Formula & Space group & System & Method & Remark & Result & expt. \\
\hline
tricobalt tetrasulfide (Co$_{3}$S$_{4}$) & #141 & $\mathrm{Al_{Co}}$ (6-fold site), 1 out of 12 & DFT (r2SCAN) & doubtful & density of states within about 0.4 eV of the Fermi level 0.670 states/eV per atom & - \\
Mo3 Nb1 W2 & #35 & - & PET-OMat-S (machine-learned potential) & - & volume 16.3 Å³/atom & - \\
In6 N5 P1 & #157 & (10$\bar{1}$0) surface plane, 10.9-Å-thick slab & hybrid DFT (HSE06) & doubtful: the step to a band edge, which was taken from another method's bands, may not hold here & computed band gap 1.11 eV & - \\
Cd3 Th1 & #194 & (0001) surface plane, 7.3-Å-thick slab & DFT (r2SCAN) & - & work function 3.64 eV & - \\
rhombohedral germanium monotelluride & - & (11$\bar{2}$0) surface plane, 10.4-Å-thick slab & HSE06@PBE & - & computed band gap 1.02 eV & bulk GeTe (R3m): optical gap = 0.8 eV (crystalline, approximate absorption edge, probably Burstein-shifted above the true gap) \\
ordered Ge$_{0.875}$Si$_{0.125}$ & #160 & $\mathrm{As_{Ge}}$ (site 3 of 7), 1 out of 28 & PET-OMAD-S (machine-learned potential) & - & substitution energy 0.39 eV & - \\
zinc-blende ZnO & - & - & DFT-PBEsol & - & lattice constant a 4.550 Å & a = 4.47 Å (zinc-blende) \\
ordered NaCl$_{0.8}$Br$_{0.2}$ & #166 & neutral $\mathrm{H_{i}}$, supercell size: 30 atoms & DFT-PBEsol & - & net spin moment of the cell 1 μB & - \\
Ge1 O4 Zr1 & #65 & (010) surface plane, 13.4-Å-thick slab & DFT-PBE & - & computed smallest direct gap 1.287 eV & - \\
Hf1 S1 Sn1 Te3 & #6 & 2D slab, 2L & DFT (LDA) & doubtful & work function 5.53 eV & - \\
Cd1 In4 O8 Zn1 & #216 & $\mathrm{N_{O}}$ (next to 1 Cd and 3 In), x_N = 12.5% & revPBE+D3(BJ) & - & net spin moment of the cell 1 μB; largest spin moment on one atom 0.503 μB & - \\
trigonal dititanium carbide & #166 & (11$\bar{2}$0) surface plane, 7.7-Å-thick slab & DFT-PBE & - & mean distance to the nearest neighbour 2.065 Å; distance between the film's outermost nuclei 6.136 Å; shortest distance between two atoms 2.015 Å & - \\